We ran HSE12 on Sn4Cu2Co in C2/m and found that its atomic volume is 19 Å³/atom.
When Li7Co in Fm-3m is calculated with r²SCAN (remark: not the ground state), the net magnetization is 0.2 Bohr magnetons per atom.
We ran SOGGA on HgMg4Se2Te3 in R3m (remark: doubtful: it includes the strain energy of another functional's geometry) and found that its E_form is -0.7 eV atom⁻¹.
When CuNiCo in I4mm is calculated with PBEsol, the atomic volume is 11 Å³/atom.
We ran rigid-ion Morse (force field) on SnTi2Ca2O8 in C2/m (remark: without LO-TO splitting) and found that its maximum zone-center phonon frequency (no LO-TO splitting) is 790 cm⁻¹.
When Ta5Pb2C3 in R-3m is calculated with PET-OMAD-S (machine-learned potential), the C44 is 56.19 GPa, the Hill-averaged Poisson ratio is 0.339, the polycrystalline longitudinal sound velocity is 4.149 km s⁻¹, the transverse elastic wave velocity in the polycrystal is 2.050 km s⁻¹ and the Debye temperature from elastic wave velocities is 278.1 K.
We ran r²SCAN on tetragonal Mo5Si3 in I4/mcm (at 6 GPa) and found that its a-axis length is 9.584 Å, its c-axis length is 4.854 Å, its calculated density is 8.403 g cm⁻³, its mean nearest-neighbor separation is 2.488 Å, its shortest center-to-vertex distance in the Si coordination polyhedron is 2.427 Å and its maximum first-shell bond length around silicon is 2.780 Å. Experimentally, Mo5Si3 (D8m, I4/mcm) at ambient pressure has a = 9.643, c = 4.91 Å. Experimentally, Mo5Si3 (tetragonal, I4/mcm) at ambient pressure has a density of 8.24 g/cm³.
We ran r²SCAN on ZnBaO2 in P3121 (-1% uniaxial strain along [0001]) and found that its hole conductivity effective mass (directional harmonic mean) is 2.189 mₑ, its strain energy is 0.480 meV atom⁻¹ and its uniaxial stress (+ tensile, − compressive) is -0.871 GPa.
When Ta3ZrC2 in C2/m (on the lattice of TiTa3C2) is calculated with PBEsol, the DOS within ~0.4 eV of EF is 0.487 states/eV per atom.
We ran r2SCAN+D4 on C2H12Ga2N2 in P21/c (at 1.5 GPa) and found that its computed band gap is 5.1 eV.
We ran r²SCAN on Ti2ZrC in P63/mmc (on the lattice of Ti2AlC) and found that its computed band gap is 0.0 eV.
When Zn4RbAs3 in P4/mmm (+0.5% biaxial strain in the (001) plane) is calculated with PBEsol (remark: doubtful: differences from other cells or methods may come from unequal k-meshes, smearings or other settings), the min. optical phonon freq. at Γ (imag. as negative) is 10.41 cm⁻¹.